Simulation summary

We ran DFT (PBEsol) on Zr2Si2TeSe [P4mm] and found that its near-Fermi-level density of states (DOS, window half-width ≈ 0.4 eV) is 0.180 states/eV per atom.